formula & symmetry & functional & remark & energy of mixing from Li and Na in the Im-3m structure [meV/atom] \\
\hline
Na2Li & P-3m1 & PW91 & doubtful: it includes the strain energy of another functional's geometry & 44.80 \\